Calculated properties

DFT-r2SCAN predicts that Cu₂Mo₂O₅ (Pmm2, No. 25) has an average volume per atom of 12.8 Å3/atom.
DFT-r2SCAN predicts that Tl₅PbSi₃ (C2/c, No. 15) has a calculated E_g of 0.00 eV.
DFT-r2SCAN predicts that SrAlSbO₄ (P1̄, No. 2) has an average volume per atom of 14.7 Å3/atom.
r²SCAN+U predicts that CaFe2(CO3)4 (R-3) has a formation energy of -1.79 eV atom⁻¹.
DFT-r2SCAN predicts that ordered Hf₀.₅Zr₀.₅Co₂Si (P1̄, No. 2) has a bulk modulus B_0 of 175 GPa.
DFT-r2SCAN predicts that GeRu2O5 (I41/amd) (remark: the magnetic order is undecided) has a maximum atomic magnetic moment μ_max of 0.66 μ_B, a volume magnetization μ_0M of 0.24 T, an abs(P(E_F)) of 100 % and a magnetic energy difference ΔE = E_other − E_FM (lowest-energy other order) of 2 meV per magnetic atom.
r²SCAN+U predicts that Cu2GeO4 (P42/mcm) has an average volume per atom of 11.7 Å3/atom.
DFT-HSE06 gives CrSeI (P3m1) a calculated minimum direct band gap of 1.88 eV.